Simulation summary

1. NbMoO4 in #4: r²SCAN shear elastic modulus 107 GPa, Young's modulus of elasticity 281 GPa
2. InNb8O14 in Pbam: r²SCAN density 6.28 g/cc, decomposition energy (negative if stable) 42 meV atom⁻¹, cohesive energy 6.61 eV per atom, electronic density of states at the Fermi level N(EF) 0.13 per eV per atom